DFT results

formula & symmetry & system & functional & remark & lattice thermal conductivity at 200 K [W/(m K)] & lattice thermal conductivity at 400 K [W/(m K)] & lattice thermal conductivity at 600 K [W/(m K)] \\
\hline
β-silicon nitride & P63/m, no. 176 & K replacing Si (KSi), charge -3, K relaxed off the site, like an interstitial beside a vacancy, no free-carrier scattering, 1e20 defects/cm³, averaged over directions & HSE06 (partly with r2SCAN force constants) + T-matrix and Boltzmann transport & the same calculation in r2SCAN missed its lab check on dopants that give free carriers; the defect's scattering is probably a little low; this method makes the pure crystal's conductivity far too high; rough, as a distortion around the defect is nearly unstable & 108 & 61.5 & 45.4 \\